Calculated properties

With r²SCAN with spin–orbit coupling, we obtain for KPbAlCl6 in P312 a valence spin splitting of 30 meV, a conduction spin splitting of 0.00 meV and a conduction spin splitting coefficient α of 0.08 eV Å.

With r2SCAN, we obtain for CrTa2Se4 in C2/m a nearest neighbours (Ta–Se) of 2.56 Å and a nearest neighbours (Cr–Se) of 2.61 Å.

Calculations on Sc₆Pd₅Sb (scandium palladium antimonide) in Cmmm, orthorhombic with r2SCAN yield a volume of 18.7 Å³ per atom.

Calculations on Ba₂Sn₂Sb₂P in C2/m, monoclinic with r²SCAN+rVV10 yield a shear modulus of 15.9 GPa, a Young's modulus of 41.7 GPa, a Poisson ratio of 0.31, a density of 5.67 g/cm³, a hydrostatic bulk modulus of 36.3 GPa and a universal anisotropy index of 1.7.

Calculations on Na₃SmBr₆ (sodium samarium bromide) in R-3, rhombohedral with r²SCAN+rVV10 yield a shear modulus of 8.9 GPa, a Young's modulus of 23.1 GPa, a Poisson ratio of 0.30, a density of 3.75 g/cm³, a hydrostatic bulk modulus of 18.1 GPa and a universal anisotropy index of 0.45.

Calculations on Tl₃Ca₂HgF₉ (thallium calcium mercury fluoride) in P-3m1, trigonal with r2SCAN yield an electron mass (in the ab plane) of 1.1 m_e and an electron mass (along c) of 0.74 m_e.

Calculations on PZT 75/25 in Cm, monoclinic with r2SCAN yield a hole mass (along b) of 0.68 m_e, a hole mass (at 3° from the normal to the bc plane) of 0.84 m_e and a hole mass (at 3° from c) of 1.6 m_e.

Calculations on the Mg-Ir-Ag compound Mg₃IrAg in Cmcm, orthorhombic with r2SCAN yield a formation energy of -0.26 eV per atom.

With r2SCAN, we obtain for the V-Pd-Al compound VPd₅Al in P4/mmm, tetragonal a formation energy of -0.46 eV per atom.

With r2SCAN, we obtain for the Y-Zr-Zn compound YZr₂Zn₆ in P6/mmm, hexagonal a states at the Fermi level per eV per atom of its element (Y 4d) of 0.84, a states at the Fermi level per eV per atom of its element (Zr 4d) of 1.08 and a states at the Fermi level per eV per atom of its element (Zn 3d) of 0.014.

Calculations on Mn4GeAs3 in Pmm2 with r2SCAN yield a states at the Fermi level of 0.40 per eV per atom.

Calculations on Tl₃CeBr₆ (thallium cerium bromide) in P2₁/c, monoclinic with r²SCAN+U yield an electrons per atom (filled shells, Br 4p) of 5.4 and a band centre from the valence band top (filled shells, Br 4p) of -2.26 eV.